When fluorine on the oxygen site (F_O) in Sr2(NO3)(OH)3 (#189) (site 3f at 0.81 0 0) is calculated with r2SCAN with HSE06 band edges, the transition level above valence band (0/-1) is 2.84 eV and the transition level below conduction band (0/-1) is 1.91 eV. We ran HSE06 on a tantalum monovacancy (V_Ta) in sulvanite-type copper tantalum telluride (remark: further charges may be stable) and found that its transition level above valence band (+1/0) is 0.06 eV, its transition level below conduction band (+1/0) is 1.66 eV, its transition level above valence band (0/-1) is 0.60 eV, its transition level below conduction band (0/-1) is 1.12 eV, its transition level above valence band (-1/-2) is 1.08 eV and its transition level below conduction band (-1/-2) is 0.64 eV. When a sulfur monovacancy (V_S) in argyrodite Ag8GeS6 (site 4a at 0.12 0.27 -0.01) is calculated with r2SCAN with HSE06 band edges (remark: further charges may be stable), the transition level above valence band (+2/0) is 0.29 eV and the transition level below conduction band (+2/0) is 1.24 eV. We ran r2SCAN on beryllium on the boron site adjacent to beryllium on the boron site (Be_B–Be_B) in cubic boron arsenide and found that its transition level above valence band (-1/-2) is 0.34 eV. When a fluorine-on-sulfur antisite defect (F_S) in AsSF (#11) is calculated with HSE06, the transition level above valence band (+1/0) is 0.79 eV, the transition level below conduction band (+1/0) is 2.66 eV, the transition level above valence band (0/-1) is 2.23 eV and the transition level below conduction band (0/-1) is 1.22 eV. When cobalt on the beryllium site (Co_Be) in β-beryllium oxide is calculated with HSE06, the transition level above valence band (+1/0) is 1.90 eV, the transition level below conduction band (+1/0) is 7.24 eV, the transition level above valence band (0/-1) is 6.42 eV, the transition level below conduction band (0/-1) is 2.72 eV, the transition level above valence band (-1/-2) is 8.28 eV and the transition level below conduction band (-1/-2) is 0.86 eV. When fluorine on the oxygen site adjacent to nitrogen on the oxygen site (F_O–N_O) in rutile germanium dioxide is calculated with r2SCAN, the transition level above valence band (+1/0) is 0.87 eV. We ran DD-RSH-CAM on boron on the oxygen site (B_O) in hafnon (hafnium silicate) (remark: further charges may be stable) and found that its transition level above valence band (+3/+1) is 4.93 eV, its transition level below conduction band (+3/+1) is 3.99 eV, its transition level above valence band (+1/0) is 5.65 eV, its transition level below conduction band (+1/0) is 3.27 eV, its transition level above valence band (0/-1) is 5.68 eV and its transition level below conduction band (0/-1) is 3.24 eV. We ran HSE06 on aluminum on the silicon site (Al_Si) in ordered SiSe0.5S1.5 (#8) (remark: further charges may be stable) and found that its transition level above valence band (0/-1) is 0.72 eV and its transition level below conduction band (0/-1) is 2.77 eV. We ran DD-RSH-CAM on N on Se's site in Cs2CdSn3Se8 (P212121) (site 4a at 0.02 0.11 0.74) (remark: further charges may be stable) and found that its transition level above valence band (0/-1) is 1.58 eV and its transition level below conduction band (0/-1) is 1.02 eV. When silicon on the arsenic site (Si_As) in Hg2(AsO4)F (#15) is calculated with r2SCAN with HSE06 band edges (remark: further charges may be stable), the transition level above valence band (0/-1) is 0.74 eV and the transition level below conduction band (0/-1) is 1.47 eV. We ran HSE06 on a magnesium monovacancy (V_Mg) in Mg5CdS6 (#12) (site 4g at 0 0.33 0) and found that its transition level above valence band (+2/-2) is 0.67 eV and its transition level below conduction band (+2/-2) is 2.39 eV. When O vacancy in Bi2ZnZrO6 (R3) (site 9b at 0.1 0.73 0.28) is calculated with HSE06 (remark: further charges may be stable), the transition level above valence band (+2/0) is 2.69 eV, the transition level below conduction band (+2/0) is 1.56 eV, the transition level above valence band (0/-2) is 3.16 eV and the transition level below conduction band (0/-2) is 1.09 eV. We ran HSE06 on fluorine on the sulfur site (F_S) in zinc thiogallate (#111) (remark: further charges may be stable) and found that its transition level above valence band (+1/-1) is 2.38 eV and its transition level below conduction band (+1/-1) is 0.80 eV. We ran HSE06 on fluorine on the tellurium site (F_Te) in Ag2CdSiTe2Se2 (#5) and found that its transition level above valence band (+1/0) is 1.31 eV and its transition level below conduction band (+1/0) is 0.01 eV. We ran r2SCAN with HSE06 band edges on cadmium on the silver site (Cd_Ag) in silver copper sulfide (#63) and found that its transition level above valence band (+1/0) is 0.74 eV, its transition level below conduction band (+1/0) is 0.28 eV, its transition level above valence band (0/-1) is 0.80 eV and its transition level below conduction band (0/-1) is 0.23 eV.